Calculated properties

Na4Mg2SeS3 (Fmm2) | PBEsol | volume 25.3 Å³/atom
ScAlO3 (R3c) | PBE (remark: without LO-TO splitting) | highest zone-center phonon 680 cm-1
In2Ga2Se3Te (P3m1, No. 156) | PBE+D3(BJ) | volume 27.9 Å³/atom
LuAlP2 (P3m1, No. 156) | PBE | lowest optical phonon at the zone centre (negative if imaginary) 86.48 cm⁻¹
rhombohedral KNbO3 (R3m, No. 160), ε_[11-20] = +1%, uniaxial | PBEsol | electron effective mass 0.54 m_e
SnO2 (I-42d, No. 122) | PBE+D3 | formation energy -1.19 eV/atom [experimental value: SnO2 (rutile, P42/mnm): formation enthalpy -580 kJ/mol]
ordered Sn0.25Si0.75O2 (C2, No. 5) | LDA (remark: doubtful: it includes the strain energy of another functional's geometry) | formation energy -2.65 eV/atom
Ru3Sb4 (C2/m, No. 12), +2.25% axial strain along [010] at fixed cross-section | PBEsol | density of states within about 0.2 eV of the Fermi level 0.581 states/eV per atom | energy relative to the unstrained cell 6.305 meV/atom | uniaxial stress, positive in tension 4.692 GPa
Cu3Co (Fm-3m) | PBE (remark: not the ground state) | lowest optical phonon at the zone centre (negative if imaginary) 173.1 cm⁻¹
Ba2TiSnO6 (P4/mmm, No. 123), ε_[001] = +1%, uniaxial | r2SCAN (remark: doubtful) | hole mass (harmonic mean over directions) 1.166 m_e
rocksalt TaC (Fm-3m, No. 225) | WC | density of states within about 0.2 eV of the Fermi level 0.310 states/eV per atom | mean Fermi velocity 9.762 10⁵ m/s | shear modulus (Hill average) 223.5 GPa | Young's modulus (Hill average) 550.1 GPa | elastic constant C11 752.4 GPa | elastic constant C12 135.0 GPa [experimental value: shear modulus 220 GPa (B1, 300 K), Young's modulus 560 GPa, C11 550 GPa (B1, single crystal, neutron data), C12 150 GPa (B1, single crystal, neutron data)]
MgCu4Sn (F-43m, No. 216), at p = 4 GPa | RPBE+D3 (remark: doubtful) | density of states within about 0.2 eV of the Fermi level 0.144 states/eV per atom